First-principles data

RPBE run on zinc blende CdTe, +1.5% equibiaxial strain in (001), other strain components zero finished: computed smallest direct gap = 0.710 eV; vs measured: unstrained CdTe (cubic, F-43m): band gap 1.44 eV (direct)
GW (G0W0@PBEsol) run on O3 Si1 Zn1 (R-3c, no. 167) finished: computed smallest direct gap = 4.906 eV